Calculated properties

zircon-type PaSiO4 / DFT-r2SCAN / density: 6.84 g/cm³ / energy above the convex hull of competing phases: 13 meV per atom / energy of cohesion: 7.15 eV/atom